Calculated properties

r²SCAN predicts that ordered KTa₀.₅Nb₀.₅O₃ (R3m, No. 160) has a computed energy band gap of 2.42 eV. In experiments on KTa0.5Nb0.5O3 (alloy), the band gap is 3.6 eV.